| Formula | Space group | System | Method | Remark | Result |
|---|---|---|---|---|---|
| (001)-oriented Ag₂Ga₂Te₃S surface | C2 | Te-terminated, with Ga beneath, from the bulk band edges | HSE | - | CBM depth below vacuum 4.22 eV |
| (101̄0)-oriented B82-Zr₂Al surface | - | ZrAl-terminated, with ZrAl beneath and, on the other side, terminated by 2 Zr, with ZrAl beneath | r²SCAN | - | average surface energy 1.98 J m⁻²; mean direction-averaged surface stress (tensile positive) 1.0 N/m |
| HoCuIn intermetallic | P6̄2m | (112̄1) face, terminated by 2 Cu, with 2 Ho beneath | r²SCAN | - | WF 3.52 eV |
| α-quartz SiO₂ | - | Mg substitutional on Si | r²SCAN | the host may rearrange around Mg_Si(+1); a lower state of Mg_Si(+1) may be missing; the host may rearrange around Mg_Si(0) | transition level ε(+/0) measured from the VBM 0.16 eV |